{"formula": "CoNiAl2", "sg": "P4/mmm", "xc": "PBE", "remark": "doubtful: it includes the strain energy of another functional's geometry", "formation energy [eV/atom]": -0.62}
{"formula": "L12 Ag₃Au", "case": "(111)-oriented surface, 7.2-Å-thick slab", "xc": "PBE+D4", "remark": "doubtful: it includes the strain energy of another functional's geometry", "surface energy [J/m2]": 1.32}